DFT results

PBEsol gives the (100) surface of Ta4Ni4In3Ga [P-43m] (no spin) (remark: may be polar) a specific surface energy of 2.18 J m⁻².
r2SCAN predicts that MgZnSe4 [P2_1/c, no. 14] has a V/N of 21.7 Å3/atom.
r2SCAN+rVV10 predicts that AgMg3PdVO4(PO4)2 [C2/c, no. 15] has a heat of formation of -2.40 eV/atom.
HSE06 predicts that LuV2O6 [C2/m, no. 12] has a V/N of 11.9 Å3/atom.
optB86b-vdW predicts that BiGe3Te4 [Pm] has a heat of formation of -0.04 eV/atom.
LDA gives LaPd6Sn [Fm-3m, no. 225] a net spin moment of 0.00 μB/atom.
r2SCAN gives the (0001) surface of Zr2W3Re [P63/mmc] a specific surface energy of 3.21 J m⁻².
r2SCAN+rVV10 predicts that the Th2Te3Se (100) surface [P2_1/m, no. 11] has a specific surface energy of 0.63 J m⁻².
r2SCAN gives Co3Ge [P63/mmc] a heat of formation of 0.07 eV/atom.
r2SCAN predicts that La4NiN2 [Cmcm] (remark: the magnetic order is undecided) has a maximum on-site magnetic moment of 0.05 μ_B, a net magnetization of 0.04 T and an abs((N_↑ − N_↓)/(N_↑ + N_↓)) at E_F of 9 %.
r2SCAN predicts that MgCoNi12Si11 [Pmm2, no. 25] has a density of 6.01 g/cm³, a cohesion energy of 4.91 eV/atom and a D(E_F) of 0.499 per eV per atom.
r2SCAN predicts that the (10-10) surface of IrPd8Au3Sb12 [P-31m] has a specific surface energy of 0.66 J m⁻².